Simulation summary

S diffusion in the Ru bulk by RPBE (remark: the same calculation in r2SCAN missed its lab check) → migration barrier of the pair of substitutional S and a vacancy on Ru sites 1.50 eV, migration barrier of the S interstitial or interstitialcy 0.85 eV